Calculated properties

## bare Rh(111), In atom (in ClIn; bonded to Cl, and to 3 Rh of the surface) of reacted InCl3 (split into ClIn (on Rh) and 2 × Cl (on Rh)), coverage 1.01 per nm²
r2SCAN ΔSCF on r2SCAN+rVV10 geometries results
remark: its lab check passed, but had no case like this; its calibration, in a metal, may not carry over; other products may be lower
binding energy of the In 3d5/2 photoemission line (zero at the Fermi level, calibrated using one measured line): 443.86 eV

## bare GaN(10-10) surface, In atom (in CH3In; bonded to C, and to N and Ga of the surface) of reacted InMe3 (split into CH3In (on Ga and N), CH3 (on N) and CH3 (on Ga)), adsorbate coverage of 1.01 per nm²
PBEsol ΔSCF on r2SCAN+rVV10 geometries results
remark: its lab check passed, but had no case like this; its calibration, in a metal, may not carry over; other products may be lower
In 3d5/2 XPS binding energy referred to the vacuum level of the surface before adsorption and calibrated to a single measured peak: 449.88 eV